Ti2Nb2Rh (I4/mmm) | r2SCAN | Ti 3d orbital occupancy per atom: 2.8 | barycentre of the filled part of the Ti 3d band referenced to the Fermi energy: -1.71 eV | Nb 4d orbital occupancy per atom: 4.4 | barycentre of the filled part of the Nb 4d band referenced to the Fermi energy: -1.69 eV | Rh 4d orbital occupancy per atom: 8.3 | barycentre of the filled part of the Rh 4d band referenced to the Fermi energy: -3.16 eV
hexagonal V6Ge2P (No. 189) | r2SCAN | average QTAIM charge of V: 0.76 e | average QTAIM charge of Ge: -1.34 e | average QTAIM charge of P: -1.86 e